First-principles data

Q: What does r2SCAN+rVV10 give for a surface O atom (bonded to 3 Hf, and to Cl of the adsorbate; 2.6 Å below the adsorbate-free surface's top heavy atom) beside intact adsorbed ClF3 on amorphous HfO2 with 6.7 F per nm² (coverage 0.84 per nm²) (remark: one small patch, and a learned potential made the glass; the surface is metastable, as it has a lower form; partly dissociated, with a bond stretched by over 18%; at best metastable, as a reacted form is lower)?
A: The minimum O–Hf bond length is 2.16 Å, the length of the longest oxygen–hafnium bond is 2.32 Å and the bond length between surface O and adsorbate Cl is 2.05 Å.